Calculated properties

Q: What does PBEsol give for β-tantalum oxynitride?
A: The shear elastic modulus is 138 GPa and the Young modulus is 357 GPa.

Q: What does PBEsol give for the (321) surface of Tc5Si3 in I4/mcm?
A: The E_vac − E_F is 4.67 eV.

Task: estimate the HSE06 result for Mg2InSbN4 in Pc, #7.
Answer: calculated band gap 2.34 eV

Task: estimate the r²SCAN+rVV10 result for TaNb3Te8 in P-6m2.
Answer: bulk modulus K 33 GPa

Task: estimate the r²SCAN+rVV10 result for the (001) surface of Zr3Ge in P42/n.
Answer: E_vac − E_F 3.88 eV

Task: estimate the r2SCAN result for a neutral O vacancy defect in RbMnO2 in P-1, #2 (O-rich growth conditions).
Answer: formation enthalpy 4.20 eV

Task: estimate the RPA on RPBE's orbitals, for r²SCAN+rVV10's lowest face result for Y3AlO in Pm-3m, #221.
Answer: E_surf (RPA) 1.22 J/m²

Task: estimate the r2SCAN result for the (111) surface of Nb6FeRh in Pm-3.
Answer: E_vac − E_F 3.65 eV

Task: estimate the r2SCAN result for the (211) face of Ni27GaSi26 in Pm-3m, #221 (spin polarisation off) (remark: perhaps lowered by a distortion).
Answer: surface formation energy 0.64 J/m²

Task: estimate the r2SCAN result for the (010) face of Ba2PrGaS5 in Ima2, #46 (remark: 4f levels left out).
Answer: valence band maximum below the vacuum level 4.81 eV

Task: estimate the the study of a defect (r²SCAN+rVV10, against HSE06's band edges) result for an interstitial Ca atom in wurtzite indium(III) arsenide.
Answer: ΔE_f of the defect at midgap under optimal growth conditions for its formation 0.82 eV and interstitial E_f at E_F = E_g/2 (elemental chemical potential) -1.63 eV

Task: estimate the HSE06 result for Be31PdO32 in P1, #1.
Answer: calculated band gap 2.88 eV

Q: What does r2SCAN give for the (11-20) face of Ti3N2 in R-3c, #167?
A: The surface formation energy is 2.70 J/m².

Task: estimate the r2SCAN result for the (010) face of Hf3TiN2 in Amm2, #38.
Answer: surface formation energy 2.51 J/m²

Q: What does Boltzmann equation in r²SCAN+rVV10, with Hg's mass set to 112.4 give for HgCdTe2 in P-4m2, #115 (temperature: 300, mass of: Hg, mass: 112.4)?
A: The orientation-averaged phonon thermal conductivity at 300 K from the Boltzmann transport equation using r²SCAN and a modified mass for one element is 1.21 W m-1 K-1, the lattice thermal conductivity along the most conductive direction at 300 K (BTE, r2SCAN, atomic mass of one element changed) is 1.23 W m-1 K-1, the r2SCAN BTE phonon thermal conductivity κ_ph in the direction of poorest heat conduction at 300 K, with one element assigned a different mass is 1.18 W m-1 K-1, the ratio of maximum to minimum directional lattice thermal conductivity at 300 K from the Boltzmann transport equation with r2SCAN and an altered atomic mass for one element is 1.04, the orientationally averaged lattice thermal conductivity κ_l at 300 K with monoisotopic elements and mass substitution on one species (Peierls–Boltzmann equation, r2SCAN) is 1.22 W m-1 K-1 and the average phonon linewidth-to-frequency ratio at 300 K from the r2SCAN Boltzmann transport equation with the mass of one element modified is 6.22 %.

Q: What does r2SCAN give for the (31-1) face of Sr8Hf7VN16 in C2/m, #12?
A: The surface formation energy is 1.17 J/m².